Computed values

Calculations on WOCl4 adsorbed on a full inhibitor layer of butanethiol (bound by BuSH → C4H9* + S* + ½ H2; 2.7 per nm²) on bare W(110) surface (1.48 nm² cell, gas at 10 Pa) with transition-state theory on r2SCAN+rVV10 (remark: not checked against measurements; each molecule is taken to wait as the bound ion; the adsorbed precursor is ionized, so this holds only at about one per cell; with estimated vibrations) yield a log10 of the equilibrium site occupancy (fraction of sites) by the intact molecule at 400 °C, neglecting reactions of -1.7.

Calculations on Al-site Bi in corundum (Al2O3) (charge 0, atom: O with 3 Al at 1.80 to 1.93 Å, 1 Bi at 2.15 Å and 1 O at 2.30 Å, 2.1 Å from the defect) with r2SCAN meta-GGA yield an O Bader charge q (ground state) of -1.57 e and a Bader charge difference Δq of O (defective minus pristine crystal) of 0.10 e.